Computed values

amorphous Ta2O5 with 4.7 OH per nm², reaction O-H* + Ti(NMe2)4 → O-Ti(NMe2)3* + HNMe2 (first ligand exchange), 1.27 nm² cell by HSE06-D3(BJ)//r²SCAN+rVV10 (remark: not checked against measurements; one patch of a glass that a learned potential made) -> adsorption energy before reaction (negative if bound) -1.51 eV, reaction energy (from the separated reactants to the separated products) -1.91 eV, reaction energy (from the separated reactants to the separated products, at the best site found) -1.93 eV, reaction energy (from the separated reactants to the adsorbed products, before desorption) -2.26 eV, desorption energy of the gaseous product 0.35 eV